Computed values

crystal & space group & case & functional & remark & surface energy [J/m²] \\
\hline
sodium magnesium tungsten oxide Na$_{4}$MgWO$_{6}$ & Fdd2 & (010) facet & r²SCAN+rVV10 & - & 0.9 \\
LaCoNi$_{4}$ intermetallic & Cmmm & (130) facet & r2SCAN meta-GGA & - & 1.8 \\
chromium monoarsenide & P6$_{3}$/mmc & (10$\bar{1}$0) facet & r2SCAN meta-GGA & - & 1.4 \\
Ti4CrMnInAl & Pmm2 & (112) surface & r2SCAN meta-GGA & - & 1.8 \\
Cd4TeSeS2 & I-42m & (102) surface & r²SCAN+rVV10 & - & 0.5 \\
Cr2IrO6 & P42/mnm & (111) surface & r2SCAN meta-GGA & - & 1.6 \\
AlSi$_{3}$C$_{3}$N & R3m & (0001) facet & r2SCAN meta-GGA & may be polar & 3.8 \\
manganese rhodium boride MnRhB & Pnma & (001) facet & r2SCAN meta-GGA & - & 2.0 \\
V$_{4}$MnFe$_{3}$ intermetallic & P4/mmm & (118) facet & r2SCAN meta-GGA & - & 2.8 \\
strontianite (strontium carbonate) & - & (201) facet & r2SCAN meta-GGA & - & 0.6 \\
Co3Cu5 & R-3m & (01-15) surface & DFT (PBEsol) & - & 2.1 \\
hafnium nickel germanide Hf$_{2}$Ni$_{9}$Ge & R3m & (10$\bar{1}$4) facet, without spin polarization & r2SCAN meta-GGA & - & 2.2 \\
TiCo$_{2}$Be intermetallic & R$\bar{3}$m & (0001) facet & r2SCAN meta-GGA & - & 2.3 \\
LiBe4In4Al5Si6N20 & Pc & (110) surface & r2SCAN meta-GGA & may be polar & 2.1 \\
sodium silver fluoride NaAgF$_{2}$ & P6$_{3}$/mmc & (11$\bar{2}$2) facet & r2SCAN meta-GGA & - & 0.6 \\
Ga4Se3S & P3m1 & (11-20) surface & r²SCAN+rVV10 & - & 0.8 \\